Calculated properties

We ran r2SCAN+rVV10 on Li2Se2 (lithium selenide) in #2 and found that its elongation of the Wulff shape is 1.17, its equilibrium crystal shape (ECS) flatness is 1.32, its area fraction of the dominant facet family in the Wulff shape is 35 %, its weighted surface energy γ̄ (Wulff shape) is 0.37 J m⁻², its formation energy at a particle size of 5 nm is -0.943 eV atom⁻¹ and its Wulff crystal sphericity is 0.872. We ran DFT-r2SCAN on Sc11Mg9Ni4 in Cmmm and found that its elongation of the Wulff shape is 1.16, its equilibrium crystal shape (ECS) flatness is 1.023, its area fraction of the dominant facet family in the Wulff shape is 20 %, its weighted surface energy γ̄ (Wulff shape) is 1.15 J m⁻², its formation energy at a particle size of 5 nm is -0.002 eV atom⁻¹ and its Wulff crystal sphericity is 0.95.